Simulation summary

Q: What does r²SCAN on HSE06 geometries give for Ca on Al's site next to Ca on Al's site in alpha-Al2O3 (R-3c) (charge -1, spin 1/2, about C1 symmetry, nucleus: Ca with 6 O at 2.08 to 2.34 Å, part of the defect, 2.12 Å from the atom with the most spin) (remark: the isotropic part lacks core polarization)?
A: The ⁴³Ca Fermi-contact hyperfine constant is -10.8 MHz and the anisotropic ⁴³Ca hyperfine constant b (A∥ = a + 2b) is -4.37 MHz.